Simulation summary

## Pb2SeTe (R-3m)
HISS+SOC results
volume per atom: 31.4 A^3/atom

## trigonal TiWS<sub>2</sub>Te<sub>2</sub> (P3m1)
rev-vdW-DF2 results
volume per atom: 22.7 A^3/atom